First-principles data

compound	system	theory	remark	result
amorphous oxide of In and Ga in the atomic ratio 3:1	O atom (bonded to 4 In; 3.90 Å from the defect) at an O vacancy holding two H (charge +2; as one H on metal and a hydroxyl; the missing O was bonded to 3 In and 1 Ga; nearest metals In at 2.1 Å, Ga at 2.2 Å, In at 2.2 Å, In at 2.5 Å and In at 3.4 Å)	DFT-r2SCAN	not checked against measurements; a learned potential made the glass; without the cell's charged background, about 0.2 eV higher per unit of positive charge; with the core hole its sign may differ	initial-state O 1s binding energy relative to the average for oxygen in the defect-free film -0.18 eV; O 1s binding energy shift without final-state effects, relative to the same atom in the absence of the defect 0.10 eV
the aqueous cleavage of the In-O bond of In(OH)2(H2O)-OZn(OH)(H2O)2 (a cluster model of an oxide of In, Ga, Zn or Sn, such as IGZO or ITO) by HF	3 further explicit waters, etchant at 1 mol/L, a path on which the metal first binds the new group	ωB97M-V/C-PCM//B3LYP-D4	this method missed its lab check; the change with temperature is unreliable; the metal has fewer neighbors than in many solids, so may react far more easily than its film; the metal may hold too few waters; ωB97M-V's barriers on metals are below measured ones; forms with a further bridge, which can be much lower, were left out	log10 k (Eyring, per bond, k in s⁻¹, 80 °C, 1 M etchant) 8.8